DFT results

At the LDA level, 1T-GeS$_2$ shows an energy relative to the I-42d structure of 35.23 meV/atom.